First-principles data

Al₃GaPAs₃ (Amm2), biaxial ε∥ = +3%, (001) plane by r2SCAN meta-GGA => lowest optical phonon frequency at Γ (imaginary shown as negative) 76.06 cm-1, κl,avg (300 K) 40.88 W/m-K, mean phonon thermal conductivity κph at 300 K, excluding phonon-isotope scattering 41.52 W/m-K
Na3In3SeS5 (P31m), at 1 GPa by HSE06 hybrid DFT => lowest optical phonon frequency at Γ (imaginary shown as negative) 82.70 cm-1
RhCsRb₂F₆ (Fm3̄m) by optB88-vdW => lowest optical phonon frequency at Γ (imaginary shown as negative) -112.5 cm-1
CuAcOTe (P4/nmm), biaxial ε∥ = +2%, (001) plane by r²SCAN+D4 => lowest optical phonon frequency at Γ (imaginary shown as negative) -26.39 cm-1, mean high-frequency relative permittivity 7.463, orientationally averaged refractive index in the long-wavelength limit 2.732
SnBa₃O₄ (I4/mmm) by r2SCAN meta-GGA => lowest optical phonon frequency at Γ (imaginary shown as negative) -349.3 cm-1
CdRa₂SeO₆ (Fm3̄m) by HSE06 hybrid DFT => lowest optical phonon frequency at Γ (imaginary shown as negative) 97.97 cm-1
MoPb₃O₆ (R3̄), fixed Ca₃MoO₆ cell by HSE06 hybrid DFT => lowest optical phonon frequency at Γ (imaginary shown as negative) -69.80 cm-1
GaMnSi (I4/mmm), biaxial ε∥ = -2%, (001) plane by r2SCAN meta-GGA => lowest optical phonon frequency at Γ (imaginary shown as negative) 94.46 cm-1
InAlO3 (R3m), at 6 GPa by DFT (PBEsol) => lowest optical phonon frequency at Γ (imaginary shown as negative) 184.7 cm-1, κl,avg (300 K) 35.25 W/m-K, κph(300 K) perpendicular to the c axis 37.67 W/m-K, phonon thermal conductivity along the c-axis at 300 K 30.41 W/m-K, mean phonon thermal conductivity κph at 300 K, excluding phonon-isotope scattering 35.32 W/m-K
Mn2Co3Al (Cmmm), +2.25% biaxial strain in the (100) plane by r2SCAN meta-GGA => lowest optical phonon frequency at Γ (imaginary shown as negative) 151.8 cm-1
Sn₃Hf₂S₁₀ (P3̄m1), shear strain of +3.6% between the [112̄0] and [0001] directions by rVV10 => lowest optical phonon frequency at Γ (imaginary shown as negative) 11.34 cm-1
MgCd₃S₃Se (R3m) by DFT (PBEsol) => lowest optical phonon frequency at Γ (imaginary shown as negative) 48.73 cm-1, mean high-frequency relative permittivity 5.917, κl,avg (300 K) 6.799 W/m-K, κph(300 K) perpendicular to the c axis 6.456 W/m-K, phonon thermal conductivity along the c-axis at 300 K 7.485 W/m-K, mean phonon thermal conductivity κph at 300 K, excluding phonon-isotope scattering 6.964 W/m-K